Simulation summary

r2SCAN predicts that BeAu2 (space group No. 139) has a density ρ of 15.55 g/cm3, a formation energy ΔEcp relative to the most competing phases of -6 meV atom⁻¹, a cohesive energy Ec of 3.67 eV atom⁻¹ and a N(EF) of 0.23 per eV per atom.
r2SCAN predicts that LaPt2Hg2 (space group I4/mmm) has a volume of 22 A^3/atom.
r2SCAN predicts that GaBa5 (space group No. 123) has a calculated band-gap energy of 0.0 eV.
r2SCAN+rVV10 gives ScAgTe2 (space group No. 166) a low-frequency dielectric constant of 28.